First-principles data

- single C atom inserted into amorphous Al60Ti40, mean over cells, migration-limiting transition state of the easiest endless route: r2SCAN (remark: a learned potential made the glass) distance from C to the nearest host atom 1.97 Å, coordination number of C 4.3